{"compound": "a 3-atom Fe cluster on monolayer 1T-PtSe2", "system": "lowest form found, unreacted with the surface", "method": "r²SCAN+rVV10", "remark": "this method missed its lab check; rests on an intact structure that is metastable against reacting with the surface", "Eb = [n E_adatom/slab − E_cluster/slab − (n − 1) E_slab]/n [eV]": 0.50, "formation energy per atom with respect to bulk metal [eV]": 2.21, "binding energy per atom relative to free atoms (positive = bound) [eV]": 2.68}
{"compound": "(Mg, W) co-doped BaZrO3 perovskite (1 Mg and 1 W on Zr sites per 8 f.u.)", "system": "minimum-energy configuration among those examined, no residual stress, sp. gr. C2/m", "method": "r²SCAN+rVV10", "remark": "not checked against measurements; its symmetry isn't settled", "mean bond distance around Ba [Å]": 2.939, "shortest nearest-neighbour bond length at Ba sites [Å]": 2.851, "effective CN of Ba atoms": 11.8, "largest Ba displacement magnitude u_max from ideal positions [Å]": 0.11, "mean bond distance around Zr [Å]": 2.091, "shortest nearest-neighbour bond length at Zr sites [Å]": 2.056}
{"compound": "nickel at the Σ3 (111) coherent twin boundary with a [1-10] tilt axis in fcc aluminum", "system": "substitutional solute on the Al site, 7.24 atoms nm⁻²", "method": "r2SCAN", "remark": "the solute's site lies off the boundary plane", "shortest Ni-Al contact [Å]": 2.54, "closest Ni-Ni approach [Å]": 2.82, "expansion normal to the boundary relative to the clean boundary [Å]": -0.35}
{"compound": "a shorted capacitor of polar (Pca21) ZrO2 (001) between Ti-ended TiN(111) electrodes", "system": "8 cation planes thick, rock-salt TiN strained to fit the film, abrupt single-domain model, polarization counted from cubic fluorite, with 1 O added for each outermost cation at its top interface, polarized toward the top interface", "method": "LDA on r²SCAN+rVV10 geometries", "remark": "not checked against measurements; includes any change in the interface's reconstruction", "O insertion energy at the stoichiometric interface (μO from O2 at 0 K, no correction applied) [eV per O added]": -5.60}
{"compound": "zircon-type hafnium silicate", "system": "B_Si-Ti_Hf, charge 0, spin 1/2, about Cs symmetry, nucleus: O with 1 Ti at 2.03 Å, 1 B at 2.27 Å and 1 Hf at 2.31 Å, with the most spin", "method": "DD-PBE0 on HSE06 geometries", "remark": "a lower, rearranged state exists", "isotropic hyperfine parameter a for ¹⁷O [MHz]": -44.9, "axial component of the ¹⁷O hyperfine tensor, (A∥ − A_iso)/2 [MHz]": -134, "¹⁷O quadrupole coupling constant [MHz]": -15.2, "∫(ρ↑ − ρ↓) dV over the atom's Voronoi cell [electrons]": 0.944}
{"compound": "Hf substituted at the W position in non-crystalline W64B20N16", "system": "averaged over sites", "method": "RPBE on r²SCAN geometries", "remark": "not checked against measurements; a learned potential made the glass; some hops end in hardly any well; some hops differ from the host atom's; only 2 sites gave a value; sites were chosen for an easy hop of the host's atom", "excess activation energy of vacancy-mediated hopping over W's own (hop barrier difference less vacancy binding) [eV]": -0.87}
{"compound": "clean (2 × 1) Si(001) surface", "system": "band of the symmetric Si-Cl stretch of Cl bonded to Si (mixed with the Ge-Si stretch of Si bonded to three Cl and Ge; one mode per cell) at the reacting site after the step SiHCl3(g) → SiCl3* + H* (at the two atoms of one dimer (bare Ge and bare Ge)), 2.4 nm² surface cell", "method": "r²SCAN+rVV10", "remark": "the product may have lower forms", "harmonic wavenumber [cm⁻¹]": 514, "vibrational wavenumber in the harmonic approximation with hydrogen exchanged for deuterium [cm⁻¹]": 514}
{"compound": "fourth transition state in the aqueous cleavage of the Si-N bond of Si(NHSiH3)F2-NHSiH3 (a cluster model of silicon nitride) by HF with HCl", "system": "3 further explicit waters, etchant at 1 mol/L, its parts already together, associative path; at this point: H transfer", "method": "ωB97M-V/SMD//B3LYP-D4", "Wiberg bond order (WBO) of the silicon–nitrogen bond to the leaving group": 0.44, "central Si atomic charge (IAO) [e]": 1.91, "q_IAO(leaving N) [e]": -0.94}